Within DFT (r2SCAN), tetragonal Au₂Ir₂Cr₃ [I4/mmm, #139] is found to have a magnetic moment of 0.0 μB per atom.
Within r2SCAN+rVV10, rhombohedral Cu₂Sr₄NaSi₂Cl₃ [R3̄m, #166] is found to have a magnetic moment of 0.0 μB per atom.
Within DFT (r2SCAN), trigonal Zr₆C₅As₂ [P3̄m1, #164] is found to have a magnetic moment of 0.0 μB per atom.
rhombohedral Tb₄O₆Cl₂ [R3̄m, #166] was studied in hybrid DFT (HSE06) (remark: 4f moments left out), where its magnetic moment equals 0.0 μB per atom.
Within r2SCAN+rVV10, orthorhombic MnClF [Pmmn, #59] is found to have a magnetic moment of 0.0 μB per atom.
Within r2SCAN+rVV10, Cd2SeS [R-3m] is found to have a magnetic moment of 0.0 μB per atom.
monoclinic ordered CaCd₀.₇₅Zn₀.₂₅Hf₂O₆ [Pm, #6] was studied in DFT (r2SCAN), where its magnetic moment equals 0.0 μB per atom.
orthorhombic WTaNaS₄ [Pmmn, #59] was studied in DFT (r2SCAN), where its magnetic moment equals 0.0 μB per atom.
B2 IrTm was studied in DFT (r2SCAN) (remark: 4f moments left out; the magnetic order is undecided), where its magnetic moment equals 0.0 μB per atom.
Within HSEsol, monoclinic AlSc₄Y₇N₁₂ [Cm, #8] is found to have a magnetic moment of 0.0 μB per atom.
rhombohedral ordered Sr₂Ge₀.₅Si₀.₅ [R3̄m, #166] was studied in LAK, where its magnetic moment equals 0.0 μB per atom.
Within r2SCAN+rVV10, Tl2CuVSe4 [C2] is found to have a magnetic moment of 0.0 μB per atom.
orthorhombic Zn₃O₃H₄ [Imm2, #44] was studied in DFT (r2SCAN), where its magnetic moment equals 0.0 μB per atom.
Within DFT (r2SCAN), orthorhombic VCuAgRbTe₄ [Ama2, #40] is found to have a magnetic moment of 0.0 μB per atom.
Within r2SCAN+rVV10, Rb2Sb3 [Fmmm] is found to have a magnetic moment of 0.0 μB per atom.
Within hybrid DFT (HSE06), marcasite-type RuAs₂ is found to have a magnetic moment of 0.0 μB per atom.
Within DFT (r2SCAN), tetragonal RuNi₂Ta [P4/mmm, #123] is found to have a magnetic moment of 0.1 μB per atom.
Within DFT (r2SCAN), TiNbNi6 [Pmm2] is found to have a magnetic moment of 0.0 μB per atom.
Within r2SCAN+U, trigonal V₃LaCa₄O₁₃ [P3̄, #147] is found to have a magnetic moment of 0.0 μB per atom.
CuAl5O9 [P-3] was studied in DFT (r2SCAN) (remark: the magnetic order is undecided), where its magnetic moment equals 0.1 μB per atom.
Within DFT (r2SCAN), rhombohedral VScO₃ [R3̄, #148] (remark: the magnetic order is undecided) is found to have a magnetic moment of 0.4 μB per atom.
cubic Mg₂₃Nd₆Si [Fm3̄m, #225] was studied in DFT (r2SCAN) (remark: 4f moments left out), where its magnetic moment equals 0.0 μB per atom.
CaTi4Sn3O12 [Pmmn] was studied in DFT (r2SCAN), where its magnetic moment equals 0.0 μB per atom.
orthorhombic Mn₈Si₃Sb₃ [Fmm2, #42] was studied in DFT (r2SCAN), where its magnetic moment equals 0.0 μB per atom.